Computed values

HISS + one-dimensional multiphonon theory with HSE06 coupling predicts that interstitial Ag in monoclinic HfO2 (P21/c) (net spin 1 μB at charge 0 and 0 μB at charge -1) (remark: one charge is never the lowest (negative U); one vibration describes it poorly; near or past the s-wave limit, so it only shows fast capture; such values missed their lab check badly, and real capture can be far faster) has a direct multiphonon capture cross-section at 300 K (electron capture at charge 0) of 5.2e-13 cm².
HISS + one-dimensional multiphonon theory with HSE06 coupling predicts that a Mo interstitial in GaN (overall spin moment 2 μB when the defect charge is +4, 3 μB when it is +3, metastable arrangement when it is +4) (remark: an unsure charge correction; the carrier changes its orbital on the way; from an extrapolated curve; the repulsion is overstated; such values missed their lab check badly, and real capture can be far faster) has a direct multiphonon capture cross-section at 300 K (hole capture at charge +3) of 2.5e-22 cm².
HSE06 + one-dimensional multiphonon theory predicts that C on N's site in beta-Si3N4 (P63/m) (on the N site with 3 Si neighbours at a mean 1.73 Å, net spin 0 μB at charge +1 and 1 μB at charge 0) (remark: one vibration describes it poorly; other routes probably dominate; depends on where the coupling is taken; such values missed their lab check badly, and real capture can be far faster) has a direct multiphonon capture cross-section at 300 K (electron capture at charge +1) of 2.8e-15 cm², a direct multiphonon capture cross-section at 150 K (electron capture at charge +1) of 4.6e-15 cm², a direct multiphonon capture cross-section at 450 K (electron capture at charge +1) of 2.6e-15 cm², a direct multiphonon capture coefficient at 300 K (electron capture at charge +1) of 3.8e-08 cm³/s and an activation energy of the capture cross-section near 300 K (electron capture at charge +1) of -0.01 eV.
r2SCAN + one-dimensional multiphonon theory with HSE06 coupling gives a Nb interstitial in Si (total magnetization (μB): 3 for q = +2, 2 for q = +1) (remark: such values missed their lab check badly, and real capture can be far faster) a direct multiphonon capture cross-section at 300 K (hole capture at charge +1) of 5.4e-18 cm².
HISS + one-dimensional multiphonon theory with HSE06 coupling gives interstitial N in 4H-SiC (P63mc) (net spin 1 μB at charge 0 and 0 μB at charge -1, in a metastable form at charge 0) (remark: one vibration describes it poorly; other routes probably dominate; depends on where the coupling is taken; such values missed their lab check badly, and real capture can be far faster) a direct multiphonon capture cross-section at 300 K (hole capture at charge -1) of 1.8e-18 cm².
HSE06 + one-dimensional multiphonon theory predicts that O-site Se in InGaZnO₄ (P2/m) (ordered cations, at the O site with nearest neighbours 1 Ga + 3 In (d_avg = 2.15 Å), spin moment 0 μB in the +4 charge state and 1 μB in the +3 charge state) (remark: it has rearranged away from the named sites; one charge is never the lowest (negative U); an unsure charge correction; from an extrapolated curve; other routes probably dominate; such values missed their lab check badly, and real capture can be far faster) has a direct multiphonon capture cross-section at 300 K (electron capture at charge +4) of 1.4e-15 cm², a direct multiphonon capture cross-section at 150 K (electron capture at charge +4) of 3e-15 cm², a direct multiphonon capture cross-section at 450 K (electron capture at charge +4) of 8.3e-16 cm², a direct multiphonon capture coefficient at 300 K (electron capture at charge +4) of 3.2e-08 cm³/s and an activation energy of the capture cross-section near 300 K (electron capture at charge +4) of -0.03 eV.